Computed values

At the r2SCAN level, the (001) surface of LaRhSn$_2$ (Cmcm) (4.6 Å thick film) shows a workfunction of 3.96 eV. According to PBEsol, a (100)-oriented film of SrMnSi (~10 Å thick, indexed on the ordered crystal's axes, outermost Sr replaced by Ca) has a workfunction of 3.42 eV. At the MVS level, the (101) surface of Ta$_4$VMn$_5$ (P4/mmm) (11.7 Å thick film) shows a workfunction of 3.85 eV. At the r2SCAN level, the (100) surface of Ag5Cu2 (C2/m) (4.7 Å film) shows a workfunction of 4.32 eV. According to LDA, the (110) surface of AuAg$_8$ (I4/mmm) (18.2 Å thick film) has a workfunction of 4.71 eV. At the HSE06 level, the (110) surface of TaMo$_3$ (Fm-3m) (11.2 Å thick film) shows a workfunction of 4.59 eV. At the PBEsol level, the (010) surface of Cu$_2$AsSe$_2$S (Cmc2$_1$) (7.3 Å thick film) shows a workfunction of 5.39 eV. According to HSEsol, the (100) surface of CaIrCoSi$_2$ (I-4m2) (5.9 Å thick film) has a workfunction of 4.30 eV. At the PBEsol level, the (100) surface of Nb$_4$W$_5$ (I4/mmm) (19.2 Å thick film) shows a workfunction of 4.09 eV. According to PBEsol, the (010) surface of Ta3W2Mo (Cmmm) (13.6 Å film) has a workfunction of 4.76 eV. According to HSE06, the (110) surface of Sr$_4$ZnIn$_3$ (P4/mmm) (13.9 Å thick film) has a workfunction of 2.97 eV. According to SCAN+rVV10, the (100) surface of SrPtAl2Si (I4mm) (12.6 Å film) has a workfunction of 3.96 eV. According to r2SCAN, the (100) surface of La6AgGa (I4/mmm) (8.0 Å film) has a workfunction of 2.90 eV. According to r2SCAN, the (001) surface of ScZr2Fe (Pnma) (8.5 Å film) has a workfunction of 3.65 eV. At the r2SCAN level, the (010) surface of Ti$_6$RuCu$_5$ (Cmm2) (13.1 Å thick film) shows a workfunction of 4.25 eV. According to r2SCAN+SOC, the (0001) surface of LaY$_4$ (R-3m) (14.4 Å thick film) has a workfunction of 3.27 eV.